Calculated properties

r2SCAN+rVV10 gives a bilayer of WSiGeN4 (N-Si-N-W-N-Ge-N from the bottom) on WSi2N4 with its upper layer shifted 5/12 of the cell's long diagonal from AbBcBbA AcCbCcA stacking (sites lettered from the bottom, anions in capitals, strained to a common lattice, AbBcBbA BaAcAaB is at 1/3) (remark: not checked against measurements) an energy relative to AbBcBbA BaAcAaB stacking of 15.76 meV per unit cell, an interlayer spacing between the facing atomic planes of 2.961 Å and an electrostatic potential step (vacuum above minus below) of -553.7 mV.